DFT results

At the SevenNet-0 (machine-learned potential) level, ScTaS2Te2 (space group P3m1) (remark: doubtful: it includes the strain energy of another functional's geometry) shows a formation energy per atom of -0.98 eV/atom.

According to GGA-PBEsol, trigonal In4Al2P3As3 (space group P3m1) (remark: doubtful: it includes the strain energy of another functional's geometry) has a formation energy per atom of -0.26 eV/atom.

According to MACE-MPA-0 (machine-learned potential), orthorhombic SnSiO4 (space group Pmn21) has a formation energy per atom of -2.16 eV/atom.

According to SevenNet-0 (machine-learned potential), rhombohedral ScAl3O6 (space group R3) has a formation energy per atom of -3.14 eV/atom.

As measured, RuSi2 (phase not stated) has a formation enthalpy of -16 kcal/mol (298 K). At the SCAN level, RuSi2 (space group I4/mmm) (remark: doubtful: it includes the strain energy of another functional's geometry) shows a formation energy per atom of -0.18 eV/atom.

According to revTPSS, trigonal Ge2BiGaTe5 (space group P3m1) (remark: doubtful: it includes the strain energy of another functional's geometry) has a formation energy per atom of -0.15 eV/atom.

According to r²SCAN, tetragonal Ba2PbSnO6 (space group P4/mmm) (remark: doubtful: it includes the strain energy of another functional's geometry) has a formation energy per atom of -2.24 eV/atom.

According to r2SCAN+D3(BJ), tetragonal Rb2CaH2Cl2 (space group P4/mmm) (remark: doubtful: it includes the strain energy of another functional's geometry) has a formation energy per atom of -1.50 eV/atom.

At the rev-vdW-DF2 level, trigonal SnSSe (space group P3m1) (ordered, space group P3m1, 40% unlike pairs) shows a formation energy per atom of -0.41 eV/atom.

According to PBE+U, orthorhombic LiNiZrO4 (space group Pmc21) has a formation energy per atom of -2.42 eV/atom.

According to MACE-MPA-0 (machine-learned potential), rhombohedral Ga5ScN6 (space group R3) has a formation energy per atom of -0.69 eV/atom.

At the PET-OMAD-S (machine-learned potential) level, TiPdGe (space group P4/nmm) shows a formation energy per atom of -0.51 eV/atom.